DFT results

## CdBeO2(110) slab [I-42d], film thickness 4.9 Å
HSE03 results
E_vac − E_CBM: 3.35 eV

## RhInF6 [C2/m], 2D sheet, 2 layers thick
r2SCAN-L results
E_vac − E_CBM: 5.39 eV

## AuAgNa2Te2(11-20) slab [P-6m2], film thickness 7.0 Å
PBEsol results
E_vac − E_CBM: 3.67 eV

## SnPb2S2Te(11-20) slab [P-3m1], film thickness 4.3 Å
r2SCAN results
E_vac − E_CBM: 3.27 eV

## BeK4P2(11-20) slab [R-3m], film thickness 11.0 Å
HSE06 results
E_vac − E_CBM: 1.78 eV

## Sn4TiS5Se5, 2D sheet
HSE03 results
E_vac − E_CBM: 5.55 eV

## KHBr2(100) slab [I4/mcm], film thickness 7.3 Å
HSE06 results
E_vac − E_CBM: 1.81 eV

## BaBi2O6 [P-31m], (11-20) surface, 11.2 Å film
N12-SX results
E_vac − E_CBM: 5.26 eV

## Ba7Sb4O(010) slab [C2/m], film thickness 8.5 Å
HSE06 results
E_vac − E_CBM: 2.26 eV

## ordered Mg0.25Hg0.25Zn0.5Te(11-20) slab [P3m1], film thickness 8.8 Å
HSE06 results
E_vac − E_CBM: 3.43 eV

## ordered Sn0.5Ge0.5Se0.5Te0.5(010) slab [Cc], film thickness 8.4 Å
LDA results
E_vac − E_CBM: 4.26 eV

## ordered K2Mg0.5Cd0.5Sn(11-20) slab [P-6m2], film thickness 5.2 Å
HSE12s results
E_vac − E_CBM: 2.06 eV